According to HSE06, vacant O site in amorphous In–Ga–Zn oxide (In:Ga:Zn = 2:3:1) (remark: a learned potential made the glass; probably too shallow; leaves out levels buried in the valence band; some of its traps are shallow in r2SCAN, and may ionise in a larger cell) has a σ(occupied KS defect level) over sites, q = 0 of 0.50 eV. According to HISS, a V_O filled by one H in amorphous In-Ga-O, In:Ga = 2:1 (remark: a learned potential made the glass; not checked against measurements; leaves out levels buried in the valence band; some of its traps are shallow in r2SCAN, and may ionise in a larger cell) has a σ(occupied KS defect level) over sites, q = -1 of 0.45 eV. At the HSE06 level, V_OH defect (one H inside an O vacancy) in a-In-Ga-Zn-O with In:Ga:Zn = 1:3:2 (remark: a learned potential made the glass; not checked against measurements; leaves out levels buried in the valence band; some of its traps are shallow in r2SCAN, and may ionise in a larger cell) shows a σ(occupied KS defect level) over sites, q = -1 of 0.47 eV. At the HSE06 level, interstitial H in amorphous In-Ga-Zn oxide (In:Ga:Zn = 1:4:1) (remark: a learned potential made the glass; not checked against measurements; leaves out levels buried in the valence band; some of its traps are shallow in r2SCAN, and may ionise in a larger cell) shows a standard deviation over sites of the filled Kohn-Sham defect level (charge -1, as a hydroxyl beside two trapped electrons) of 0.39 eV. According to HISS, hydrogen interstitial in low-density a-InGaZnO4 with a density of 4.75 g cm⁻³ (remark: a learned potential made the glass; not checked against measurements; leaves out levels buried in the valence band; some of its traps are shallow in r2SCAN, and may ionise in a larger cell) has a standard deviation over sites of the filled Kohn-Sham defect level (charge -1, as a hydroxyl beside two trapped electrons) of 0.52 eV. According to HSE06 (relaxed in HSE06), an O vacancy holding one H in amorphous In-Zn oxide (In:Zn = 1:2) (remark: a learned potential made the glass; not checked against measurements; leaves out levels buried in the valence band; some of its traps are shallow in r2SCAN, and may ionise in a larger cell) has a σ(occupied KS defect level) over sites, q = -1 of 0.30 eV. According to DD-PBE0, an O vacancy in amorphous In-Zn oxide (In:Zn = 2:1) (remark: a learned potential made the glass; may be too deep; leaves out levels buried in the valence band; some of its traps are shallow in r2SCAN, and may ionise in a larger cell) has a σ(occupied KS defect level) over sites, q = 0 of 0.34 eV. According to HISS, vacant O site in amorphous In–Ga–Zn oxide (In:Ga:Zn = 3:1:1) (remark: a learned potential made the glass; leaves out levels buried in the valence band; some of its traps are shallow in r2SCAN, and may ionise in a larger cell) has a σ(occupied KS defect level) over sites, q = 0 of 0.56 eV. At the HISS level, an O vacancy in amorphous In-Ga-Zn oxide (In:Ga:Zn = 4:2:3) (remark: a learned potential made the glass; leaves out levels buried in the valence band; some of its traps are shallow in r2SCAN, and may ionise in a larger cell) shows a σ(occupied KS defect level) over sites, q = 0 of 0.50 eV. According to HSE06, an O vacancy holding one H in amorphous In-Ga-Zn oxide (In:Ga:Zn = 2:1:3) (remark: a learned potential made the glass; not checked against measurements; leaves out levels buried in the valence band; some of its traps are shallow in r2SCAN, and may ionise in a larger cell) has a σ(occupied KS defect level) over sites, q = -1 of 0.35 eV. According to HISS, V_O defect in amorphous Ga2O3 (remark: a learned potential made the glass; leaves out levels buried in the valence band) has a σ(occupied KS defect level) over sites, q = 0 of 0.42 eV. At the HSE06 level, H interstitial in amorphous In-Zn-O (In:Zn = 1:5) (remark: a learned potential made the glass; not checked against measurements; leaves out levels buried in the valence band; some of its traps are shallow in r2SCAN, and may ionise in a larger cell) shows a standard deviation over sites of the filled Kohn-Sham defect level (charge -1, as a hydroxyl beside two trapped electrons) of 0.37 eV. At the HSE06 (relaxed in HSE06) level, V_OH defect (one H inside an O vacancy) in a-In-Ga-Zn-O with In:Ga:Zn = 1:1:2 (remark: a learned potential made the glass; not checked against measurements; leaves out levels buried in the valence band; some of its traps are shallow in r2SCAN, and may ionise in a larger cell) shows a σ(occupied KS defect level) over sites, q = -1 of 0.30 eV. According to r2SCAN, an O vacancy holding one H in amorphous In2O3 (remark: a learned potential made the glass; not checked against measurements; only 7 of 21 sites gave a value; leaves out levels buried in the valence band; some of its traps are shallow in r2SCAN, and may ionise in a larger cell) has a σ(occupied KS defect level) over sites, q = -1 of 0.25 eV. According to r2SCAN, interstitial H in amorphous Ga-Zn oxide (Ga:Zn = 1:5) (remark: a learned potential made the glass; not checked against measurements; leaves out levels buried in the valence band; some of its traps are shallow in r2SCAN, and may ionise in a larger cell) has a standard deviation over sites of the filled Kohn-Sham defect level (charge -1, as a hydroxyl beside two trapped electrons) of 0.33 eV. At the HSE06 level, an O vacancy in amorphous Ga-Zn oxide (Ga:Zn = 5:1) (remark: a learned potential made the glass; probably too shallow; leaves out levels buried in the valence band) shows a σ(occupied KS defect level) over sites, q = 0 of 0.33 eV. According to HSE06, O vacancy in amorphous In–Zn–O with a cation ratio In:Zn of 1:3 (remark: a learned potential made the glass; probably too shallow; leaves out levels buried in the valence band; some of its traps are shallow in r2SCAN, and may ionise in a larger cell) has a σ(occupied KS defect level) over sites, q = 0 of 0.32 eV. At the HSE06 level, hydrogen interstitial defect in amorphous In-Ga-Zn oxide of metal composition In:Ga:Zn = 5:1:6 (remark: a learned potential made the glass; not checked against measurements; leaves out levels buried in the valence band; some of its traps are shallow in r2SCAN, and may ionise in a larger cell) shows a standard deviation over sites of the filled Kohn-Sham defect level (charge -1, as a hydroxyl beside two trapped electrons) of 0.31 eV. According to HSE06 (relaxed in HSE06), an O vacancy holding one H in amorphous Ga-Zn oxide (Ga:Zn = 2:1) (remark: a learned potential made the glass; not checked against measurements; leaves out levels buried in the valence band; some of its traps are shallow in r2SCAN, and may ionise in a larger cell) has a σ(occupied KS defect level) over sites, q = -1 of 0.35 eV. According to r2SCAN, H interstitial in amorphous In-Ga-O (In:Ga = 1:1) (remark: a learned potential made the glass; not checked against measurements; leaves out levels buried in the valence band; some of its traps are shallow in r2SCAN, and may ionise in a larger cell) has a standard deviation over sites of the filled Kohn-Sham defect level (charge -1, as a hydroxyl beside two trapped electrons) of 0.33 eV. According to HSE06 (relaxed in HSE06), O vacancy in amorphous Ga–Zn–O with a cation ratio Ga:Zn of 1:2 (remark: a learned potential made the glass; probably too shallow; leaves out levels buried in the valence band) has a σ(occupied KS defect level) over sites, q = 0 of 0.28 eV. At the HSE06 (relaxed in HSE06) level, interstitial H in amorphous In-Ga-Zn oxide (In:Ga:Zn = 1:2:1) (remark: a learned potential made the glass; not checked against measurements; leaves out levels buried in the valence band; some of its traps are shallow in r2SCAN, and may ionise in a larger cell) shows a standard deviation over sites of the filled Kohn-Sham defect level (charge -1, as a hydroxyl beside two trapped electrons) of 0.46 eV. According to HISS, O vacancy in amorphous In–Zn–O with a cation ratio In:Zn of 5:1 (remark: a learned potential made the glass; leaves out levels buried in the valence band; some of its traps are shallow in r2SCAN, and may ionise in a larger cell) has a σ(occupied KS defect level) over sites, q = 0 of 0.48 eV. According to HSE06, an O vacancy in amorphous In-Ga-Zn oxide (In:Ga:Zn = 1:3:6) (remark: a learned potential made the glass; probably too shallow; leaves out levels buried in the valence band; some of its traps are shallow in r2SCAN, and may ionise in a larger cell) has a σ(occupied KS defect level) over sites, q = 0 of 0.43 eV.